Simulation summary

RPBE run on Ti2TaNbNi4Al8 (Fmm2) finished: density of states within about 0.4 eV of the Fermi level = 0.785 states/eV per atom, energy of mixing from TiTaNi2Al4 and TiNbNi2Al4 in the Pmm2 structure = -0.389 meV/atom
rSCAN run on FeIn2S4 (No. 141) finished: density of states within about 0.4 eV of the Fermi level = 0.328 states/eV per atom, spin polarisation near the Fermi level = -99.93 %, largest spin moment on one atom = 3.424 μB
r²SCAN run on NbWTi2O8 (Pm) finished: density of states within about 0.4 eV of the Fermi level = 0.403 states/eV per atom
PBE+D2 run on Nb2SSe3 (No. 156), P at the S position, 1 in 4 finished: density of states within about 0.4 eV of the Fermi level = 0.627 states/eV per atom
PBE run on TiPt3Si4 (No. 6) finished: density of states within about 0.4 eV of the Fermi level = 0.503 states/eV per atom
LDA run on ZrSnSe4 (P2/m) finished: density of states within about 0.4 eV of the Fermi level = 0.275 states/eV per atom
AM05 run on Ba2FeTaO6 (P4/mmm), N substituting for O (next to 1 Ta), 16.7% N (remark: doubtful: the average over energy may be far from the value at the Fermi level itself, and can even change the other way) finished: density of states within about 0.4 eV of the Fermi level = 0.204 states/eV per atom, spin polarisation near the Fermi level = -3.85 %
rev-vdW-DF2 run on RuCoAl2 (No. 225), neutral Al vacancy, 32-atom cell finished: density of states within about 0.4 eV of the Fermi level = 0.847 states/eV per atom
PW91 run on ZrTaC2 (No. 123) (remark: doubtful) finished: density of states within about 0.4 eV of the Fermi level = 0.290 states/eV per atom
AM05 run on TiReSi (No. 189), neutral Ti vacancy, 27-atom cell finished: density of states within about 0.4 eV of the Fermi level = 0.514 states/eV per atom
rev-vdW-DF2 run on HfZr2CN2 (No. 164), neutral C vacancy, 24-atom cell finished: density of states within about 0.4 eV of the Fermi level = 0.282 states/eV per atom
PBE run on CSi2 (No. 12), As at the Si position (next to 1 C), 12.5% As finished: density of states within about 0.4 eV of the Fermi level = 0.218 states/eV per atom
optB88-vdW run on TaNb2P3 (P-6m2), neutral P-on-Nb antisite, 24-atom cell finished: density of states within about 0.4 eV of the Fermi level = 0.385 states/eV per atom
LDA run on fluorite-type NbH2 (No. 225) finished: density of states within about 0.4 eV of the Fermi level = 0.363 states/eV per atom
r²SCAN run on C15 CaIr2 (No. 227), neutral B interstitial, 24-atom cell finished: density of states within about 0.4 eV of the Fermi level = 0.680 states/eV per atom
r²SCAN run on Ta4Nb2AsPC4 (No. 8) finished: density of states within about 0.4 eV of the Fermi level = 0.473 states/eV per atom, energy of mixing from Ta2NbPC2 and Ta2NbAsC2 in the Pm structure = -0.637 meV/atom